First-principles data

Task: estimate the PBEsol result for S_i in bcc Mo at the asymmetric Σ75 GB (3 -4 0)/(2 -11 10), 52.2° (MLFF-screened site, rank 1 out of 93 counting from the most stable, areal solute concentration 0.67 atoms/nm²) (remark: not checked against measurements).
Answer: impurity segregation energy from the most stable site in the molybdenum bulk (negative if the impurity is bound) -2.77 eV